DFT results

Within rev-vdW-DF2, 2H-tantalum disulfide (P63/mmc, no. 194) (biaxial ε_∥ = -3%, (0001) plane) is found to have a density of states within about 0.2 eV of the Fermi level of 0.728 states/eV per atom, an energy relative to the unstrained cell of 31.37 meV/atom and a mean in-plane stress, positive in tension of -9.375 GPa.
Within HSE06 hybrid DFT, double perovskite strontium aluminum tantalate (Fm-3m, no. 225) is found to have a calculated smallest direct gap of 5.212 eV.